DFT results

With r2SCAN, we obtain for tetragonal Ti$_4$O$_5$ (No. 87) ((100) biaxial strain, ε = +1%) a lattice constant c of 4.185 Å, a density of 4.940 g/cm³, a mean distance to the nearest neighbour of 2.038 Å, a shortest distance from O to its first shell of neighbours of 2.006 Å, a longest distance from O to its first shell of neighbours of 2.138 Å and a strain normal to the (100) plane of -0.750 %. Measurements on unstrained Ti4O5 (tetragonal, I4/m) find a = 6.632, c = 4.156 Å (phase stable below 720 C, X-ray diffraction). With LAK, we obtain for Ni3S4 (Fd-3m) (at 4 GPa) a density of states within about 0.4 eV of the Fermi level of 0.556 states/eV per atom. With PBEsol, we obtain for monoclinic TiPd$_2$Ag$_4$ (No. 12) a density of states within about 0.2 eV of the Fermi level of 0.483 states/eV per atom. Calculations on hexagonal LaB$_4$C$_4$ (No. 187) with MS2 yield a volume of 12.9 Å³/atom. With PBEsol, we obtain for tetragonal AuHg$_4$ (No. 139) a volume of 21.3 Å³/atom. With r2SCAN, we obtain for orthorhombic ZnCd$_7$SeTe$_7$ (No. 25) an electron effective mass of 0.09 m_e. With HSE06, we obtain for monoclinic Sr$_2$LuBiO$_6$ (No. 12) ((010) biaxial strain, ε$_∥$ = +1.6%, ε$_⊥$ = 0) a theoretical smallest direct gap of 3.694 eV, an energy relative to the unstrained cell of 6.788 meV/atom and a mean in-plane stress, positive in tension of 4.913 GPa. Calculations on hexagonal Mn$_3$N (No. 182) ((10$\bar{1}$0) biaxial strain, ε = -0.8%) with SevenNet-l3i5 (machine-learned potential) yield a volume of 10.4 Å³/atom. With PBEsol, we obtain for orthorhombic uranium diantimonide (USb$_2$) (No. 62) a density of states within about 0.4 eV of the Fermi level of 2.266 states/eV per atom, a spin polarisation near the Fermi level of 82.83 %, a shear modulus (Hill average) of 39.00 GPa, a Young's modulus (Hill average) of 100.5 GPa, a largest spin moment on one atom of 1.955 μB and a Poisson's ratio (Hill average) of 0.289. When USb2 (ZrSiS type, P4/nmm) is measured, the ordered moment is 1.9 μB (for U). With PBEsol, we obtain for orthorhombic Fe$_7$Co$_2$Al$_3$ (No. 71) (Immm configuration, 33% heteroatomic pairs) a density of 7.269 g/cm³, a mean distance to the nearest neighbour of 2.426 Å, a lattice constant a of 3.996 Å, a lattice constant b of 5.634 Å and a lattice constant c of 11.97 Å. With PBEsol, we obtain for ZrFe2In5 (I4/mmm) a magnetic moment of 0.53 μB/atom. Calculations on trigonal FeCo$_9$Pt$_2$ (No. 156) ((11$\bar{2}$0) biaxial strain, ε$_∥$ = +3%, ε$_⊥$ = 0) with r2SCAN yield a magnetic moment of 1.68 μB/atom. With MACE-MPA-0 (machine-learned potential), we obtain for rhombohedral Y$_3$Co$_7$Au$_2$ (No. 166) a formation energy of -0.21 eV/atom. With PET-MAD-S 1.6 (machine-learned potential), we obtain for AuTaF6 (P42/mcm) a lowest optical phonon at the zone centre (negative if imaginary) of -49.44 cm⁻¹. With r2SCAN, we obtain for HfTi7N8O4 (Imm2) (remark: doubtful) an electron effective mass of 0.33 m_e. With PBEsol, we obtain for cubic neptunium monotelluride (NpTe) (No. 225) a volume of 28.4 Å³/atom.